Crystal	Space group	Theory	mh* (∥ a) [m0]	Hole effective mass along the c axis [m0]	Effective mass of holes in the b direction [m0]
K5BaH7	Cmcm, orthorhombic	DFT (r2SCAN)	3.2	4.0	11